r2SCAN meta-GGA gives S$_4$Sc$_8$Sn (I4/m) an average atomic basin volume of scandium from Bader analysis of 15.5 Å^3, an average atomic basin volume of tin from Bader analysis of 43.7 Å^3 and an average atomic basin volume of sulfur from Bader analysis of 25.1 Å^3. r2SCAN meta-GGA gives CuGa$_2$PtTi$_2$ (P$\bar{6}$m2) an average atomic basin volume of titanium from Bader analysis of 10.7 Å^3, an average atomic basin volume of platinum from Bader analysis of 22.5 Å^3, an average atomic basin volume of copper from Bader analysis of 15.8 Å^3 and an average atomic basin volume of gallium from Bader analysis of 15.1 Å^3. r2SCAN+rVV10 predicts that Ge$_2$SnTe$_3$ (P$\bar{3}$m1) has an average atomic basin volume of tin from Bader analysis of 24.9 Å^3, an average atomic basin volume of germanium from Bader analysis of 20.4 Å^3 and an average atomic basin volume of tellurium from Bader analysis of 33.8 Å^3. r2SCAN meta-GGA gives B$_2$Fe$_6$P (Immm) an average atomic basin volume of iron from Bader analysis of 9.9 Å^3, an average atomic basin volume of boron from Bader analysis of 7.9 Å^3 and an average atomic basin volume of phosphorus from Bader analysis of 13.9 Å^3. r2SCAN meta-GGA gives ZrMn4Ge6 (Fmm2) an average atomic basin volume of zirconium from Bader analysis of 15.9 Å^3, an average atomic basin volume of manganese from Bader analysis of 11.9 Å^3 and an average atomic basin volume of germanium from Bader analysis of 18.7 Å^3. r2SCAN meta-GGA predicts that Ca2PuZrN4 (P2/m) has an average atomic basin volume of calcium from Bader analysis of 12.0 Å^3, an average atomic basin volume of plutonium from Bader analysis of 16.3 Å^3, an average atomic basin volume of zirconium from Bader analysis of 11.4 Å^3 and an average atomic basin volume of nitrogen from Bader analysis of 15.4 Å^3. r2SCAN+rVV10 predicts that As$_4$Ba$_4$Ge (P$\bar{4}$3n) has an average atomic basin volume of barium from Bader analysis of 29.8 Å^3, an average atomic basin volume of germanium from Bader analysis of 17.3 Å^3 and an average atomic basin volume of arsenic from Bader analysis of 41.1 Å^3. r2SCAN+rVV10 gives La$_2$NpTe$_6$Tl$_3$ (C2/m) an average atomic basin volume of thallium from Bader analysis of 32.8 Å^3, an average atomic basin volume of lanthanum from Bader analysis of 23.8 Å^3, an average atomic basin volume of neptunium from Bader analysis of 24.3 Å^3 and an average atomic basin volume of tellurium from Bader analysis of 45.2 Å^3.